Simulation summary

triclinic Ag2HPS4 in P1 by r2SCAN => calculated Eg 2.23 eV
rock-salt AgCl in Fm-3m, +1.6% uniaxial strain along [111], other dimensions held by LDA => calculated Eg 0.60 eV; vs experiment: unstrained AgCl (rock-salt, Fm-3m): band gap 3.2 eV (300 K, indirect)
tetragonal W2TiAl in P4_2/mmc by TM => calculated Eg 0.00 eV
trigonal Ga3BN3As in P3m1 by r2SCAN-L => calculated Eg 0.00 eV
trigonal Sr3S2Se in P-3m1 by HSE06 => calculated Eg 3.14 eV
CrFeSe2 in P-4m2 by HSE06 (remark: not the ground state) => calculated Eg 0.00 eV
trigonal PdAuIn2 in P-3m1, -1.5% biaxial strain in the (0001) plane by HSE06 => calculated Eg 0.00 eV
Sr3Bi2Se6 in R-3m, -0.5% uniaxial strain along [1-100] by HSE06+D3(BJ) => calculated Eg 1.29 eV
tetragonal MgHgZn2Se4 in P-4m2, -3% biaxial strain in the (001) plane by PBEsol => calculated Eg 0.65 eV
monoclinic YFeSi2 in C2/m by HSE06 => calculated Eg 0.00 eV
Ag9Cu in P4/mmm by PBEsol => calculated Eg 0.00 eV
VW2MoSi8 in P4/mmm by LDA => calculated Eg 0.00 eV
Zn5S2Se2Te in I-4m2 by HSE06 => calculated Eg 2.09 eV
FePd3 in R-3m by HSE06 => calculated Eg 0.00 eV; vs experiment: FePd3 (Pm-3m): band gap 0 eV (a metal, no gap)
CF5NS2 in P-1, at 2 GPa by r2SCAN+D3(BJ) => calculated Eg 3.50 eV
cubic Ba2InPO6 in Fm-3m by HSE06 => calculated Eg 2.30 eV